DFT results

Cu6PtPd12 [#148] | r2SCAN | zz component of the Pt electric-field-gradient tensor in its principal axis system: -3.82 ×10²¹ V/m² | EFG asymmetry parameter η at the Pt site: 0.00
AuSr2O2F [#166] | r2SCAN | zz component of the Au electric-field-gradient tensor in its principal axis system: -48.2 ×10²¹ V/m² | EFG asymmetry parameter η at the Au site: 0.00
SrAu2Ga5 [Immm] | r2SCAN | zz component of the Au electric-field-gradient tensor in its principal axis system: 8.48 ×10²¹ V/m² | EFG asymmetry parameter η at the Au site: 0.30
HgFrSbTe3 [#11] | r2SCAN+rVV10 | zz component of the Hg electric-field-gradient tensor in its principal axis system: -6.64 ×10²¹ V/m² | EFG asymmetry parameter η at the Hg site: 0.54 | absolute value of the nuclear quadrupole coupling constant of mercury: 62.1 MHz | frequency of the uppermost Hg NQR line: 32.5 MHz
AuZr4GeC2 [#187] | r2SCAN | zz component of the Au electric-field-gradient tensor in its principal axis system: -29.7 ×10²¹ V/m² | EFG asymmetry parameter η at the Au site: 0.00 | absolute value of the nuclear quadrupole coupling constant of gold: 393 MHz | frequency of the uppermost Au NQR line: 196 MHz
Sc6IrO12 [R-3] | r2SCAN | zz component of the Ir electric-field-gradient tensor in its principal axis system: 8.20 ×10²¹ V/m² | EFG asymmetry parameter η at the Ir site: 0.02
AgPtMgSr [#160] | r2SCAN | zz component of the Pt electric-field-gradient tensor in its principal axis system: 11.4 ×10²¹ V/m² | EFG asymmetry parameter η at the Pt site: 0.00
Cs2K2IrO4 [C2/m] | r2SCAN | zz component of the Ir electric-field-gradient tensor in its principal axis system: 53.7 ×10²¹ V/m² | EFG asymmetry parameter η at the Ir site: 0.01 | absolute value of the nuclear quadrupole coupling constant of iridium: 1060 MHz | frequency of the uppermost Ir NQR line: 530 MHz